tetragonal Al2La3 (space group P4/mbm, tetragonal), Zr at the La position (Zr_{La}) (6-fold site), 1 in 18 by hybrid DFT (HSE06) (remark: doubtful: it includes the strain energy of another functional's geometry) → energy of substitution 0.9 eV
rhombohedral F6MoZn (space group R-3, rhombohedral), (11-20) surface plane, 7.8 Å film by DFT (PBEsol) → highest spin moment of any atom 1.632 μB
tetragonal Cu2MnS4Si (space group I-42m, tetragonal) by DFT (r2SCAN) → calculated widest band gap in the vicinity of the Fermi level 1.222 eV, calculated ε(lowest unoccupied) − ε(highest occupied) 1.222 eV
tetragonal FeHf2In (space group P4/mmm, tetragonal), (110) surface plane, 6.4 Å film by DFT (PBEsol) (remark: doubtful) → electronic density of states near the Fermi level (within about 0.2 eV) 0.986 states/eV per atom
cubic AlMn4Ti (space group F-43m, cubic) by revTPSS → electronic density of states near the Fermi level (within about 0.4 eV) 1.215 states/eV per atom
monoclinic ordered ZnS0.4Se0.2Te0.4 (space group Cm, monoclinic) by HSE12 → calculated electronic band gap 2.3 eV
orthorhombic GaIrSc (space group Pnma, orthorhombic), (100) surface plane, 9.5 Å film by DFT-LDA (remark: doubtful: it includes the strain energy of another functional's geometry) → specific surface energy 1.9 J/m^2
tetragonal Ag5Cu3 (space group I4mm, tetragonal), (100) surface plane, 3.9 Å film by r²SCAN+SOC (remark: doubtful) → electronic density of states near the Fermi level (within about 0.2 eV) 0.265 states/eV per atom
BaSrPt8B2 (space group P6/mmm), C substituting for B, 1 in 6 by hybrid DFT (HSE06) → electronic density of states near the Fermi level (within about 0.4 eV) 0.320 states/eV per atom
trigonal O8RbS2Sc (space group P-3, trigonal), neutral H interstitial (H_{i}), 36-atom cell by hybrid DFT (HSE06) → total spin moment ms of the cell 1 μB
monoclinic ordered InAs0.2Sb0.8 (space group Cm, monoclinic) by DFT (PBEsol) → calculated electronic band gap 0.0 eV
tetragonal AgTi2 (space group I4/mmm, tetragonal), Li at the Ag position (Li_{Ag}), 1 in 9 by DFT (r2SCAN) → length of lattice vector a 2.914 Å, c 12.03 Å, ⟨d⟩ from the doped site to its 12 NNs 2.913 Å, relative variation of the volume per atom -0.257 %